Computed values

clean (110)-oriented InP surface, reaction Si2H6(g) → SiH3* + SiH3* (dissociative adsorption; SiH3 goes to the In atom and SiH3 to the P atom) at two top atoms that surface each other across a trough (bare In and bare P), 1.47 nm² cell
functional: r²SCAN+rVV10
remark: not checked against measurements
adsorption energy before reaction (negative if bound): -0.63 eV
reaction energy (from the separated reactants to the product): -0.64 eV

amorphous InGaZnO4 with 6.9 OH per nm², reaction O-H* + WF6 → O-WF5* + HF (first ligand exchange), 1.16 nm² cell
functional: r²SCAN+rVV10
remark: not checked against measurements; one patch of a glass that a learned potential made; other bonds change too
adsorption energy before reaction (negative if bound): -1.83 eV
reaction energy (from the separated reactants to the separated products): -0.85 eV
reaction energy (from the separated reactants to the adsorbed products, before desorption): -1.72 eV
desorption energy of the gaseous product: 0.87 eV

H-covered Si(001)-2×1, reaction SiHCl(g) + H* → SiH2Cl* (insertion in a surface bond) at a surface Ge atom next to Si, 2.36 nm² cell
functional: rev-vdW-DF2//r²SCAN+rVV10
remark: not checked against measurements
adsorption energy before reaction (negative if bound): -0.88 eV
reaction energy (from the separated reactants to the product): -2.40 eV

Cl-covered Si(001)-2×1 with rebonded SB steps, reaction SiH2(g) + Cl* → SiH2Cl* (insertion in a surface bond) at a surface Si atom that is rebonded to a step, 4.73 nm² cell
functional: r²SCAN+rVV10
remark: not checked against measurements; a structure isn't fully relaxed
adsorption energy before reaction (negative if bound): -1.84 eV
reaction energy (from the separated reactants to the product, at the best site found): -3.06 eV

GaN(0001) surface with spectator H adatoms away from the reaction site, reaction H2(g) + C2H5* → H* + C2H6(g) (exchange with a surface group; the molecule's H atom bonds to the surface group's C atom, and the rest of the molecule stays on the surface) at a surface Ga atom, H on three top atoms in four, a neighbouring Ga bears H, 1.05 nm² cell
functional: rev-vdW-DF2//r²SCAN+rVV10
remark: not checked against measurements
adsorption energy before reaction (negative if bound): -0.17 eV
reaction energy (from the separated reactants to the separated products): -0.09 eV
reaction energy (from the separated reactants to the adsorbed products, before desorption): -0.45 eV
desorption energy of the gaseous product: 0.36 eV

bare (001) face of tetragonal-phase SrTiO₃, terminated by a SrO plane, etch step CF4(g) → CF3 (on 1 O and 1 Sr) + F (on 4 Sr and 1 Ti) (CF4 breaking its C-F bond), 1.21 nm² cell
functional: ωB97M-V//r²SCAN+rVV10
remark: not checked against measurements
adsorption energy before reaction (negative if bound): -0.29 eV
reaction energy (from the separated reactants to the product): -3.35 eV

low-cristobalite SiO₂(101) with 4.9 single silanol groups per square nanometre, reaction Y-O-H* + Hf(NMe2)4 → Y-O-Hf(NMe2)3* + HNMe2 (next cycle's ligand exchange; following O-H* + YCp3 → O-Y(C5H5)2* + CpH and then O-Y(C5H5)2* + H2O → O-Y(C5H5)(OH)* + CpH and then O-Y(C5H5)(OH)* + H2O → O-Y(OH)2* + CpH; the grafted Y is bonded to three O and one OH of the surface), 1.63 nm² cell
functional: HSE06-D3(BJ)//r²SCAN+rVV10
remark: not checked against measurements; a surface group had already gained or lost an atom, unlike in the equation; the reference surface relaxed to a lower form; the starting fragment isn't quite the equation's
adsorption energy before reaction (negative if bound): -1.67 eV
reaction energy (from the separated reactants to the adsorbed products, before desorption): -2.34 eV

Ge(110)-H surface, reaction GeH2(g) + H* → GeH3* (insertion in a surface bond) at a surface Ge atom, 1.36 nm² cell
functional: ωB97M-V//r²SCAN+rVV10
remark: not checked against measurements
adsorption energy before reaction (negative if bound): -0.69 eV
reaction energy (from the separated reactants to the product): -2.10 eV

hydroxylated β-Ga2O3(010), with 5.8 terminal OH and 5.8 bridging OH per nm², reaction O-H* + GaMe3 → O-GaMe2* + CH4 (first ligand exchange), 1.37 nm² cell
functional: r²SCAN+rVV10
remark: not checked against measurements
adsorption energy before reaction (negative if bound): -1.11 eV
reaction energy (from the separated reactants to the separated products): -2.07 eV
reaction energy (from the separated reactants to the adsorbed products, before desorption): -2.28 eV
desorption energy of the gaseous product: 0.21 eV

H-covered 4H-SiC(0001̄) with bilayer steps, apart from the reacting sites, reaction C3H8(g) → CH(CH3)2* + H* (dissociative adsorption; CH(CH3)2 goes to the Si atom and H to the C atom) at an atom of a step's edge and a top atom bonded to it (bare Si and bare C), 2.62 nm² cell
functional: ωB97M-V//r²SCAN+rVV10
remark: not checked against measurements
adsorption energy before reaction (negative if bound): -0.45 eV
reaction energy (from the separated reactants to the product): -2.43 eV

clean Ge(001)-2×1, reaction SiH2Cl2(g) → SiHCl2* + H* (dissociative adsorption; SiHCl2 goes to the Sn atom and H to the Ge atom) at neighbouring atoms of two dimers in one row (bare Ge and bare Sn), 2.56 nm² cell
functional: RPBE//r²SCAN+rVV10
remark: not checked against measurements
adsorption energy before reaction (negative if bound): 0.33 eV
reaction energy (from the separated reactants to the product): -0.20 eV

bare a-HfO₂, etch step HF(g) → F (on 1 Hf) + H (on 1 O) (HF splitting its H-F bond, starting over Hf and O), 1.19 nm² cell
functional: rev-vdW-DF2//r²SCAN+rVV10
remark: not checked against measurements; one patch of a glass that a learned potential made
adsorption energy before reaction (negative if bound): -0.43 eV
reaction energy (from the separated reactants to the product): -2.20 eV

Si₃N₄(0001) (β phase) covered by NH₂ at 6.0 per nm² and NH at 6.0 per nm², etch step (*N)2(*NH)Si(OH) + HCOOH(g) → (*N)2Si(OCHO)(OH)···*NH2 (HCOOH adding across the Si-N back bond (to *NH)), 1.50 nm² cell
functional: r²SCAN+rVV10
remark: not checked against measurements
adsorption energy before reaction (negative if bound): -0.77 eV

bare (0001) surface of α-Al₂O₃, reaction CCTBA → CO* + C11H10Co2O5* (dissociative adsorption), 1.37 nm² cell
functional: ωB97M-V//r²SCAN+rVV10
remark: not checked against measurements; a more strongly bound state lies off this path; its electronic state is in doubt
adsorption energy before reaction (negative if bound): -1.52 eV

clean Si(001)-2×1, with one Sn atom just under the site, reaction SiH4(g) → SiH3* + H* (dissociative adsorption) at the two atoms of one dimer (bare Si and bare Si), 2.36 nm² cell
functional: rev-vdW-DF2//r²SCAN+rVV10
remark: not checked against measurements
adsorption energy before reaction (negative if bound): -0.32 eV
reaction energy (from the separated reactants to the product): -2.01 eV

clean 2×1-reconstructed Si(001) surface with one As atom at the nearest like surface site to which the reaction site is not bonded, reaction BH3(g) → BH2* + H* (dissociative adsorption) at the two atoms of one dimer (bare Si and bare Si), 2.36 nm² cell
functional: RPBE//r²SCAN+rVV10
remark: not checked against measurements
adsorption energy before reaction (negative if bound): -1.68 eV
reaction energy (from the separated reactants to the product): -1.67 eV